Simulation summary

When TaYN2O (P4mm) (at p = 10 GPa) is calculated with PBEsol, the direction-averaged hole mass mh (harmonic mean) is 0.388 m0, the polycrystalline shear modulus in the Voigt-Reuss-Hill approximation is 70.05 GPa, the modulus of elasticity (Hill average) is 188.2 GPa, the stiffness matrix element C11 is 337.3 GPa and the stiffness matrix element C12 is 153.4 GPa.

We ran LDA on Hg2Cs2Br2I3Cl (Pm) (under uniaxial strain of +0.8% in the [001] direction) (remark: doubtful) and found that its direction-averaged hole mass mh (harmonic mean) is 1.750 m0.

We ran LDA on SrLiAs (P63/mmc) and found that its direction-averaged hole mass mh (harmonic mean) is 0.260 m0.

We ran optB88-vdW on Ti2ZrCaO7 (C2) (remark: doubtful) and found that its direction-averaged hole mass mh (harmonic mean) is 2.507 m0.

We ran rVV10 on C6H5ClN2 (P-1) (remark: doubtful) and found that its direction-averaged hole mass mh (harmonic mean) is 3.753 m0.

When HgZnCuBS4 (I-4) is calculated with r2SCAN, the direction-averaged hole mass mh (harmonic mean) is 0.780 m0.

We ran WC on RuMn2C6As6 (P-31m) (remark: not the ground state) and found that its direction-averaged hole mass mh (harmonic mean) is 1.297 m0 and its maximum local spin moment is 3.937 Bohr magnetons.

We ran r2SCAN on wurtzite cadmium(II) telluride (P6_3mc) (+2.4% [11-20]/[1-100] shear strain) and found that its direction-averaged hole mass mh (harmonic mean) is 0.252 m0, its E(ε) − E(0) is 0.822 meV atom⁻¹ and its shearing stress is 0.315 GPa. Measurements on unstrained CdTe (zincblende, F-43m) find a hole mass of 0.66 m_e.